## RbI₂ [C2/m], on the lattice of CsI2
r²SCAN results
calculated E_gap: 2.1 eV

## Cs₂CaCl₂I₂ [I4/mmm]
HSE06 results
calculated E_gap: 5.4 eV